Calculated properties

Si0.5Ge0.5(100)-(2×1), with one H on each dimer atom, etch step (*Ge)(*GeH)(*Si)SiH + H2O(g) → (*GeH)(*Si)SiH(OH) + *GeH (H2O breaking the Si-Ge back bond), at the Si that starts bonded to H at 1.49, Si at 2.36, Ge at 2.40 and Ge at 2.45 Å, whose 2.40 Å bond breaks, 1.22 nm² cell / r2SCAN+rVV10 (remark: its k-points omit Γ, so the gap may be too wide; one random arrangement of the alloy) / highest occupied level of the slab (before the step, relative to vacuum): -5.06 eV / lowest unoccupied level of the slab (before the step, relative to vacuum): -3.38 eV
free-standing brookite TiO₂(100) slab with 6 cation layers, bare slab, lateral cell dimensions optimized, areas based on the original cut, indices in the 9.2 × 5.4 × 5.1 Å basis / HSE06 on r2SCAN+rVV10 geometries (remark: not checked against measurements; the k-mesh can miss a band edge) / ionisation energy (mean of both faces): 8.89 eV / electron affinity (mean of both faces): 5.00 eV / theoretical band gap (counting any surface states): 3.9 eV
protolytic ligand substitution of Zn(C₂H₅)₂(g) with HN(CH₃)₂(g) that produces Zn(N(CH₃)₂)(C₂H₅)(g) and releases C₂H₆(g) / PW6B95-D3(BJ)//ωB97X-D3(BJ) / reaction enthalpy at 298 K: -43.2 kJ/mol
α-quartz silicon(IV) oxide, substitutional Cr impurity at the Si site, charge -2, spin 2, about C2 symmetry, nucleus: O with 1 Si at 1.56 Å and 1 Cr at 1.98 Å, 1.98 Å from the atom with the most spin, mean of 2 alike / r2SCAN on HSE06 geometries (remark: in a test radical the isotropic part was over 25% off the all-electron value) / isotropic ¹⁷O hyperfine coupling a: 0.59 MHz / axial ¹⁷O hyperfine coupling b (A∥ = a + 2b): 1.03 MHz
surface reaction MoH* + H* = Mo* + H₂* on the (110) facet of Mo / harmonic transition-state theory on RPBE//rev-vdW-DF2 (remark: only an estimate, as no saddle converged) / log10 of the forward rate constant in s⁻¹ (200 °C, per site at unit coverages): 3.7 / log10 of the forward rate constant in s⁻¹ (300 °C, per site at unit coverages): 5.6 / log10 of the forward rate constant in s⁻¹ (400 °C, per site at unit coverages): 6.9 / log10 of the backward rate constant in s⁻¹ (300 °C, per site at unit coverages): 11.9
outward diffusion of O at the ferromagnetic Ni(111) surface, oxygen at 2.1 atoms per nm², moving from its lowest energy minimum at depths of 2.15 to 4.3 Å to its lowest at depths up to 2.15 Å / rev-vdW-DF2 + harmonic transition-state theory / log10 of the rate constant in s⁻¹ (200 °C): -0.6 / log10 of the rate constant in s⁻¹ (300 °C): 1.7 / log10 of the rate constant in s⁻¹ (400 °C): 3.4
bare RuAl(110), F atom (bonded to Mo, and to Al of the surface; F-Mo 2.26 Å, F-surface Al 1.81 Å; one of 2 alike) of intact adsorbed MoF6, coverage 1.00 per nm² / RPBE ΔSCF on r2SCAN+rVV10 geometries (remark: not checked against measurements; partly dissociated, with a bond stretched by over 18%; at best metastable, as a reacted form is lower) / core-level F 1s binding-energy shift (relative to F bonded to Mo in gaseous MoF6, after adding the adsorbate-free surface's work function): -4.16 eV
electron-induced dipolar dissociation of gaseous GeHI₂ into I⁻ and GeHI⁺ / CCSD(T)//ωB97X-D3(BJ) (remark: not checked against measurements) / thermochemical threshold energy at 0 K: 7.34 eV